Computed values

[HSE06 hybrid DFT] cubic ZnSe, iron at the zinc position, in its lowest form at each charge (remark: a doubtful electronic state; it may have changed its form; not checked against measurements): change in formation energy at +2% biaxial strain in the (001) plane (charge 0) = -22 meV